Cr$_3$FeNi$_{12}$ (space group P4/mmm) | r2SCAN | principal component of the electric field gradient at the iron site -0.07 ×10²¹ V/m² | η of the EFG at Fe 0.00